Computed values

With DD-RSH-CAM, we obtain for silver at the boron position (Ag_B) in zinc blende BP (F-43m) (remark: less sure for a partly filled d or f shell) a transition level above valence band (+1/0) of 0.61 eV, a transition level below conduction band (+1/0) of 1.34 eV, a transition level above valence band (0/-1) of 1.12 eV and a transition level below conduction band (0/-1) of 0.83 eV.
With r²SCAN, we obtain for the vacancy–scandium complex (V_O–Sc_Hf) in monoclinic HfO2 (most stable configuration of each charge state) (remark: its two charges lie on unlike sites or axes; not checked against measurements) a transition level above valence band (+1/0) of 3.23 eV, a pressure coefficient of the transition level's height above the valence band (+1/0) of -1 meV/GPa and a pressure coefficient of the transition level's depth below the conduction band (+1/0) of 7 meV/GPa.
With HSE06 on r²SCAN geometries, we obtain for an excess Ca atom in non-crystalline Zn2SiO4 (averaged over the lowest-energy site in each cell) (remark: not checked against measurements; a learned potential made the glass; charge or spin leaves the guest in some cells; a charge between them is left out, as it didn't stay on the guest) a transition level above valence band (+2/0) of 3.63 eV.
Calculations on the hydrogen–oxygen complex (H_i–O_N) in w-AlN (spin magnetic moments of 0 and 1 μB in charge states +2 and +1, respectively, metastable in charge state +2) with HISS (remark: one charge is never the lowest (negative U); the pair isn't bound at some charges; this method missed its lab check) yield a transition level above valence band (+2/+1) of 3.96 eV and a transition level below conduction band (+2/+1) of 2.66 eV.
With DD-r²SCAN, we obtain for the nickel–nitrogen complex (Ni_i–N_Si) in diamond cubic Si (Fd-3m) (spin magnetic moments of 0 and 1 μB in charge states +1 and 0, respectively, metastable in charge state 0) a transition level above valence band (+1/0) of 0.37 eV and a transition level below conduction band (+1/0) of 0.78 eV.
Calculations on iridium at the indium position (Ir_In) in ordered In0.25Al0.75As (P-43m) (chemically ordered alloy) with G0W0@r²SCAN + r²SCAN relaxation energies (remark: spin-orbit coupling matters here, and is left out; less sure for a partly filled d or f shell; not converged with the cell's size; not checked against measurements) yield a transition level above valence band (+2/+1) of 0.33 eV.
Calculations on gold at the lanthanum position (Au_La) in rhombohedral LaAlO3 (R-3c) with DD-RSH-CAM (remark: spin-orbit coupling matters here, and is left out; less sure for a partly filled d or f shell; r2SCAN misplaces the host's 4f levels; a charge may not be stable; a lower state may be missing; the carriers may be the host's own; the host's gap may be too wide) yield a transition level above valence band (+2/+1) of 0.17 eV and a transition level below conduction band (+2/+1) of 6.25 eV.
Calculations on interstitial C in rhombohedral YOF (R-3m) with DD-RSH-CAM (remark: a lower state may be missing; the host's gap may be too wide; this method missed its lab check) yield a transition level above valence band (-1/-2) of 5.70 eV and a transition level below conduction band (-1/-2) of 2.82 eV.